compound & symmetry & system & functional & remark & result \\
\hline
TiSnSe2Te2 & C2/m & - & HSE06 & - & calculated bandgap energy 0.00 eV \\
MgCdNb2S7 & C2 & - & PBEsol & doubtful: the gap is so narrow that the bands may be inverted & effective mass of electrons 0.32 m_0 \\
MgAg2Al2 & C2/m & under 3 GPa & EAM (force field) & doubtful: it relaxed to a cell whose proportions differ from the given one's by over 8%; without LO-TO splitting & highest-frequency Γ mode without LO–TO splitting 268 cm^-1 \\
Tl4Pt2S2TeSe & Cm & at the lattice parameters of Cs4Pt2S2TeSe & r²SCAN & - & calculated bandgap energy 0.21 eV \\
L12 TiAl3 & Pm-3m & -0.5% isotropic strain within the (001) plane & EAM (force field) & without LO-TO splitting & highest-frequency Γ mode without LO–TO splitting 396 cm^-1 \\
BaSr3Au4Sb4 & C2/m & - & BLYP & - & E_form -0.98 eV/atom \\
GeSi6C7 & R3m & - & PET-OMAD-S (machine-learned potential) & - & E_form -0.17 eV/atom \\
Zn2Sc3InO8 & R-3m & - & r²SCAN+D3(BJ)-ATM & doubtful & hole conductivity effective mass (directional harmonic mean) 1.623 m_0 \\